First-principles data

Within r2SCAN meta-GGA, Sc$_{4}$GaS$_{5}$ in R$\bar{3}$m is found to have a magnetic moment of 0.00 Bohr magnetons per atom.